DFT results

Calculations on the (100) GaRu₂P surface (space group P2₁) (14.3 Å film) with GGA-PBE yield a work function φ of 4.53 eV.
With MACE-MPA-0 (machine-learned potential), we obtain for neutral antisite As on the P sublattice (site 1 of 4) in AlGa₄P₄As (space group Cm) (30-atom cell, from the pure elements) a formation enthalpy of 0.19 eV.
Calculations on neutral antisite Mo on the Se sublattice in MoOSe (space group P2₁3) (24-atom cell) with GGA-PBEsol yield an avg. 1NN radial relaxation around the defect (+ outward, − inward) of 0.040 Å and a maximum host-atom displacement of 0.333 Å.
Calculations on the (110) WGe₂ surface (space group I4/mmm) (4.7 Å film) with GGA-PBEsol yield a specific surface energy of 1.86 J/m2.